{"formula": "GaAlNAs", "sg": "P3m1", "xc": "WC", "E_f [eV per atom]": -0.27}
{"formula": "Zr₆AlSn", "sg": "Pm3̄", "xc": "DFT (r2SCAN)", "E_f [eV per atom]": -0.33}